First-principles data

With r2SCAN-L, we obtain for Cs2ZnCl2Br2 in I4/mmm a mean atomic volume of 32.8 Å³ per atom.